Simulation summary

Task: estimate the LAK on r2SCAN+rVV10 geometries result for molybdenum-doped 2H-WSe$_2$ (P63/mmc) at a doping level of 6.7×10²⁰ atoms/cm³ (4.17% W-site substitution) (layered crystal in bulk form, neutral dopant superlattice, r2SCAN+rVV10 cell parameters of the undoped host, SOC excluded) (remark: the same calculation in HSE06 missed its lab check).
Answer: calculated change in the band gap on doping (between the host-like band edges) -0.006 eV

Task: estimate the HISS result for the Ta-Sn pair (Ta$_{Hf}$–Sn$_{Hf}$) in m-HfO$_2$ (spin state with total moment 1 μB for defect charge -2 and 2 μB for defect charge -3) (remark: the pair isn't bound at some charges; this method missed its lab check).
Answer: transition level above valence band (-2/-3) 6.25 eV and transition level below conduction band (-2/-3) 0.33 eV

Q: What does r2SCAN ΔSCF on r2SCAN+rVV10 geometries give for an N atom (in a molecule with no bond to the surface; bonded to 3 C) of intact adsorbed NEt3 on adsorbate-free Cu (111) facet (adsorbed at an areal density of 1.14/nm²) (remark: not checked against measurements)?
A: The initial-state part of the N 1s shift (relative to N bonded to 3 C in gaseous NEt3, after adding the adsorbate-free surface's work function) is 1.98 eV.

Q: What does harmonic transition-state theory on r2SCAN+rVV10//rev-vdW-DF2 give for the reaction Ru(cymene)(chd)* → Ru(cymene)* + chd* on Ru(10-15) precovered with 5.9 NH per nm² (1.69 nm² cell, chd: 1,3-cyclohexadiene, cymene: p-cymene) (remark: the same calculation in rev-vdW-DF2 missed its lab check on clean surfaces' barriers; the layer rearranges into a higher form than its reference, and a lower one may exist; the search may have missed a lower arrangement of the layer; may be too fast, as any rise to the separated fragments isn't counted)?
A: The log10 of the reaction probability per collision from the gas (300 °C, if the layer doesn't block it) is 0.0.

Q: What does DD-PBE0 give for interstitial molecular O$_2$ in amorphous indium gallium oxide (In:Ga = 1:5) (remark: a learned potential made the glass; not checked against measurements, and a related check on crystals missed)?
A: The standard deviation over sites beside voids of the effective correlation energy U is 0.37 eV.

Task: estimate the r2SCAN molecular dynamics result for the S primary knock-on atom (PKA) in WS$_2$ (2H, bonded to 3 W, 150 atoms at 0 K, r2SCAN+rVV10 lattice, kick [0.8 -1 0.2 -0.14], 60° off bond, 1.4 Å impact parameter with the S atom 2.8 Å ahead, one run after a 14.3 eV kick).
Answer: distance of the struck atom from its site (at 442.38 fs) 4.41 Å and distance of the struck atom from its site (at 664.1 fs) 5.12 Å

Q: What does optB88-vdW//rev-vdW-DF2 give for Cl(ads) on NiSi$_2$(111) (Si termination, H precoverage 7.8 nm⁻²) (simulation cell of 1.15 nm² in the surface plane) (remark: the same calculation in rev-vdW-DF2 missed its lab check on clean surfaces)?
A: The adsorption energy (negative if bound) is -3.06 eV and the change in adsorption energy from the clean surface (positive if weaker) is 0.51 eV.

Task: estimate the r2SCAN with a full core hole result for the O atom (of those within 4 Å) whose 1s level changes most at an O vacancy (charge 0) in amorphous In-Ga-Zn-O (In:Ga:Zn = 10:1:1) (remark: such values missed their lab check; a learned potential made the glass; some sites may ionize in a larger cell; some sites aren't minima in HSE06; some sites include a lasting rearrangement of the glass).
Answer: scatter (1σ) of the shift of the centroid of the O K-edge absorption (over 26 sites) 0.24 eV, shift of the centroid of the O K-edge absorption (relative to the same atom without the defect, mean over the 4 sites where it's bonded to 2 In and 1 Ga) 0.04 eV, shift of the centroid of the O K-edge absorption (relative to the same atom without the defect, mean over the 6 sites where it's bonded to 3 In) -0.09 eV and shift of the centroid of the O K-edge absorption (relative to the same atom without the defect, mean over the 8 sites where it's bonded to 4 In) -0.17 eV

Task: estimate the r2SCAN result for vacancy-mediated migration of Hf in Mo$_3$Si (Pm-3n, cubic) (substituting for Mo, as a complex with a vacant Mo site).
Answer: Bader charge of Hf (in the lowest state) 1.43 e, magnetic moment of Hf (in the lowest state) 0 μB, relaxation volume (in the lowest state) -1.4 Å³, shortest Hf-Si distance (in the lowest state) 2.69 Å and shortest Hf-Mo distance (in the lowest state) 2.71 Å

Task: estimate the r2SCAN+rVV10 result for interstitial Co inside the layer in free-standing monolayer InSe (remark: not checked against measurements).
Answer: binding energy of the free neutral atom to the sheet (positive if bound) 3.05 eV

Task: estimate the r2SCAN+rVV10 result for the band of the torsion of OH bonded to Si (mixed with the wag of NH2 bonded to N and Ru; one mode per cell) at the reacting site after the step O-Ru(EtCp)* + N2H4 → O-Ru(NHNH2)* + EtCpH (earlier: Ru(EtCp)(dmpd) binds at O-H and loses dmpd as Hdmpd; dmpd = 2,4-dimethylpentadienyl) on low-cristobalite SiO$_2$(101) (single-silanol coverage: 4.9 nm⁻²) (lateral cell size 1.6 nm²) (remark: such values missed their lab check in r2SCAN+rVV10; the product may have lower forms).
Answer: harmonic wavenumber 960 cm-1

Q: What does optB88-vdW//rev-vdW-DF2 give for cod(ads) → cyclo[CH$_2$CH$_2$CHCHCH$_2$CHCHCH](ads) + H(ads) on Rh(100) (cod: 1,5-cyclooctadiene) (remark: the same calculation in rev-vdW-DF2 missed its lab check)?
A: The activation barrier from the adsorbed reactant is 0.21 eV and the energy of the transition state relative to the gas-phase reactant is -2.07 eV.

Task: estimate the HSE06 on r2SCAN geometries result for the metal atom (of those within 4 Å) whose 1s level changes most at interstitial H (charge +1) in amorphous In-Ga-Zn-O (In:Ga:Zn = 3:1:1) (remark: such values missed their lab check, which had only other elements; a learned potential made the glass; some sites aren't minima in HSE06; some sites include a lasting rearrangement of the glass).
Answer: size of the quadrupole coupling C_Q of ¹¹⁵In (mean over 22 sites where that is In) 238 MHz, size of the quadrupole coupling C_Q of ¹¹⁵In (lowest of 22 sites where that is In) 154 MHz, size of the quadrupole coupling C_Q of ¹¹⁵In (highest of 22 sites where that is In) 401 MHz, scatter (1σ) of the size of the quadrupole coupling C_Q of ¹¹⁵In (over 22 sites where that is In) 67 MHz, size of the quadrupole coupling C_Q of ¹¹⁵In (mean over the 8 sites where it's bonded to 5 O) 257 MHz and size of the quadrupole coupling C_Q of ¹¹⁵In (mean over the 13 sites where it's bonded to 6 O) 220 MHz

Task: estimate the HSE06 on r2SCAN geometries result for an H atom (neighbours Zn at 1.72 Å (which has 3 O), In at 1.99 Å (5 O); nearest O at 2.60 and 2.85 Å) at an O vacancy holding one H (charge 0; as H on metal; the missing O was bonded to 3 In and 1 Zn; nearest metals Zn at 1.8 Å, In at 2.2 Å, In at 2.4 Å, In at 2.4 Å and Ga at 3.7 Å) in amorphous InGaZnO4 (remark: not checked against measurements; a learned potential made the glass; it may ionize in a larger cell; this form is never the stable one in HSE06).
Answer: isotropic ¹H hyperfine coupling 89 MHz, principal ¹H hyperfine value (smallest in size) 83.0 MHz, principal ¹H hyperfine value (middle in size) 84.0 MHz and principal ¹H hyperfine value (largest in size) 101 MHz

Task: estimate the r2SCAN molecular dynamics result for one impact of a neutral 25 eV Ar atom on β-phase Si$_3$N$_4$(0001) functionalized with 6.0 OH nm⁻² and 6.0 NH nm⁻² (θ = 0°, aim point 0.1 Å from the topmost Si atom, impact parameters 0.96 Å to O at 1.2 Å above the top and 1.84 Å to H at 1.1 Å above the top, T = 0 K, depth positive below the host's topmost atom and negative above) (remark: one trajectory, not a mean).
Answer: distance from the projectile to its nearest atom (at 38.8 fs) 1.81 Å, distance from the projectile to its nearest atom (at 61.3 fs) 1.97 Å, distance from the projectile to its nearest atom (at 79.3 fs) 1.70 Å, distance from the projectile to its nearest atom (at 94.2 fs) 1.94 Å, distance from the projectile to its nearest atom (at 107.4 fs) 2.02 Å and distance from the projectile to its nearest atom (at 120.9 fs) 2.89 Å

Q: What does rev-vdW-DF2//r2SCAN+rVV10 give for the reaction N2H4(g) + C2H5* → N2H3* + C2H6(g) (exchange with a surface group; the molecule's H atom bonds to the surface group's C atom, and the rest of the molecule stays on the surface) at a surface Ga atom on H-precovered GaN(0001), reaction site excepted (75% H coverage of the top-layer atoms, H bonded to a neighbouring Ga, lateral cell area 1.05 nm²) (remark: not checked against measurements)?
A: The adsorption energy before reaction (negative if bound) is -1.73 eV, the reaction energy (from the separated reactants to the separated products) is -0.64 eV, the reaction energy (from the separated reactants to the adsorbed products, before desorption) is -0.64 eV and the desorption energy of the gaseous product is 0.00 eV.

Task: estimate the optB88-vdW on rev-vdW-DF2 geometries result for an ordered monolayer of the thiol C11H24S (R-SH → RS* + ½ H2, R = undecyl) on bare RuAl(110) (3.99 molecules per nm², 1 per cell) (remark: not checked against measurements; r2SCAN+rVV10's magnetism here may be an artefact; noisy by about 0.05 eV).
Answer: work function of the uncoated surface 4.92 eV

Task: estimate the PBEsol on HSE06 geometries result for the Ge-B pair (Ge$_{Si}$–B$_{Si}$) in 4H-SiC (4H polytype, charge 0, spin 1/2, on the hexagonal site of Si and the hexagonal site of Si, about C1 symmetry, nucleus: C with 4 Si at 1.88 to 1.89 Å, 2.96 Å from the atom with the most spin).
Answer: isotropic ¹³C hyperfine coupling a 9.52 MHz, axial ¹³C hyperfine coupling b (A∥ = a + 2b) 4.98 MHz and net spin on the atom (in its Voronoi cell) 0.046 electrons

Task: estimate the HSE06 (partly with r2SCAN force constants) + T-matrix and Boltzmann transport result for a H interstitial defect in monoclinic ZrO$_2$ (defect charge +1, conc. 1E20 cm-3, w/o free-carrier scattering, directional avg.) (remark: the same calculation in r2SCAN missed its lab check on dopants that give free carriers; the defect's scattering is probably a little low; the host's anharmonic force constants fit less well than usual).
Answer: reduction of the lattice thermal conductivity at 300 K 3.7 % and added thermal resistivity at 300 K 3.6 m K/kW

Q: What does r2SCAN with HSE06 band edges give for Sr on Zr's site in ZrSiO4 (I41/amd) (in the growth that favours it most, with chemical potentials relative to the elements of -6.16 eV for Sr and -9.29 eV for Zr) (remark: not checked against measurements)?
A: The formation energy with Fermi level at valence band top (charge 0) is 6.42 eV, the formation energy with Fermi level at valence band top (charge -2) is 7.96 eV and the formation energy with Fermi level in mid gap is 1.51 eV.

Q: What does PBEsol ΔSCF on r2SCAN+rVV10 geometries give for a surface Ti atom (bonded to H and 9 Ti; level with the adsorbate-free surface's top heavy atom; one of 2 alike) beside the adsorbed product of the step H2O → OH* + H* (H2O dissociates at a bond to H) on adsorbate-free Ti (0001) facet (adsorbed at an areal density of 0.84/nm²) (remark: its lab check passed, but had no case like this; the product may have lower forms)?
A: The core-level Ti 2p3/2 binding energy (from the Fermi level, calibrated to one measured line) is 453.74 eV and the core-level Ti 2p3/2 binding-energy shift (relative to the substrate's own line) is 0.00 eV.

Task: estimate the rev-vdW-DF2 result for boron interstitial in the subsurface region of ScSi(010) (Sc-terminated) (axes c < a < b, 1.7 B atoms/nm², most stable site 2.15–4.3 Å below the surface).
Answer: largest displacement of a host atom 0.17 Å and strain energy of the host lattice 0.33 eV

Task: estimate the r2SCAN result for Co on Al's site in alpha-Al2O3 (R-3c) (net spin 0 μB at charge 0 and 1 μB at charge -1, in a metastable form at charge -1) (remark: a lower electronic state was found).
Answer: mass-weighted displacement ΔQ between the charge states (0/-1) 1.42 amu^½ Å and largest displacement of an atom between the charge states (0/-1) 0.12 Å

Task: estimate the optB86b-vdW on r2SCAN geometries result for a Nb substitutional in Hf (P6$_3$/mmc, hexagonal) (remark: not checked against measurements).
Answer: solution energy (against bulk Nb) 0.57 eV

Task: estimate the LC-ωPBE-D3(BJ)/SMD//B3LYP-D4 result for the aqueous cleavage of the Si-O bond of Si(OH)3-OC(O)CH3 (a cluster model of deposited SiO2) by water (3 further explicit waters, in pure water, associative path) (remark: this method missed its lab check).
Answer: Gibbs energy of the reactant complex relative to the separated reactants (25 °C) 10.4 kJ/mol, Gibbs energy of the first transition state relative to the separated reactants (Si-O forms, 25 °C) 41.6 kJ/mol, Gibbs energy of the intermediate relative to the separated reactants (adduct, 25 °C) 26.6 kJ/mol and Gibbs energy of the product complex relative to the separated reactants (25 °C) -7.1 kJ/mol

Q: What does rev-vdW-DF2//r2SCAN+rVV10 give for the reaction O-InCl2* + H2O → O-InCl(OH)* + HCl (co-reactant's ligand exchange; following O-H* + InCl3 → O-InCl2* + HCl; the grafted In is bonded to one O and one OH of the surface) on hydroxylated rutile SnO$_2$ (110) surface with terminal and bridging OH densities of 4.7 and 4.7 nm⁻² respectively (1.29 nm² slab cell) (remark: not checked against measurements; other bonds change too; sensitive to the slab's thickness)?
A: The reaction energy (from the separated reactants to the separated products) is 0.55 eV and the desorption energy of the gaseous product is 0.36 eV.

Q: What does rev-vdW-DF2 give for the band of the antisymmetric Ge-Si stretch of Si bonded to two Cl and two Ge (mixed with the skeletal bend at Si bonded to two Cl and two Ge; one mode per cell) at the reacting site after the step SiCl2(g) → SiCl2* (at neighbouring atoms of two dimers in one row (bare Ge and bare Ge)) on clean Si(001)-2×1 (2.4 nm² cell) (remark: the product may have lower forms)?
A: The mean length of the stretching bonds is 2.482 Å.

Task: estimate the optB86b-vdW on r2SCAN geometries result for Co impurity in AuAl$_2$ (Fm-3m, cubic) (rich limits from the elemental reference phases or the onset of spontaneous vacancy formation, neglecting secondary compound phases) (remark: the same calculation in r2SCAN missed its lab check).
Answer: equilibrium activation energy of diffusion by Al vacancies, from its most stable site (Au-rich) 2.73 eV and equilibrium activation energy of diffusion by Al vacancies, from its most stable site (Al-rich) 5.37 eV

Q: What does r2SCAN ΔSCF on r2SCAN+rVV10 geometries give for a Si atom (in Cl3Si; bonded to 3 Cl, and to Ge of the surface; one of 2 alike) of the adsorbed product of the step Si2Cl6 → SiCl3* + SiCl3* (SiCl3 = trichlorosilyl) on bare Ge(100), with buckled dimers (p(2×2)) (coverage 0.78 per nm²) (remark: not checked against measurements; the product may have lower forms)?
A: The core-level Si 2p3/2 binding-energy shift (relative to Si bonded to 3 Cl and Si in gaseous Si2Cl6) is -2.23 eV, the initial-state part of the Si 2p3/2 shift (relative to Si bonded to 3 Cl and Si in gaseous Si2Cl6) is -0.38 eV and the final-state (screening) part of the Si 2p3/2 shift (relative to Si bonded to 3 Cl and Si in gaseous Si2Cl6) is -1.85 eV.

Q: What does rev-vdW-DF2//r2SCAN+rVV10 give for the ligand transfer F* + Al(CH3)3 → CH3* + AlF(CH3)2, which hands CH3 to a top Zn atom (originally bonded to 5 F) on ZnF2(110) (1.65 nm² cell) (remark: not checked against measurements)?
A: The energy of the most strongly bound state found (relative to the separated reactants) is -1.91 eV and the reaction energy (from the most strongly bound state found to the separated products) is 1.86 eV.

Task: estimate the r2SCAN with HSE06 band edges + a polaron self-interaction correction result for Ba incorporated on the Al sublattice in Al$_7$BN$_8$ (Cm, monoclinic) (ordered-alloy cell, site 4b, N coordination number 4, mean interatomic distance to these N atoms 1.90 Å) (remark: a lower state may be missing; this method missed its lab check on levels).
Answer: zero phonon line (electron capture at charge 0) 3.28 eV, relaxation energy (electron capture at charge 0) 0.72 eV, mean phonon energy (electron capture at charge 0) 77 meV, lower bound on the Huang Rhys factor (electron capture at charge 0) 9.3, classical barrier to nonradiative capture (electron capture at charge 0) 2.30 eV and emission width at 300 K (electron capture at charge 0) 0.58 eV

Task: estimate the rev-vdW-DF2 result for the splitting of surface-bound SiH$_2$I$_2$ into adsorbed SiHI$_2$ and one hydrogen adatom on the silicon-terminated (10-12) face of NbSi$_2$ precovered with 5.2 iodine atoms per square nanometer (simulation cell of 1.53 nm² in the surface plane) (remark: this method missed its lab check on clean surfaces' barriers; the surface itself rearranges; any barrier to entering the layer is left out).
Answer: energy of the transition state relative to the gas-phase reactant -0.02 eV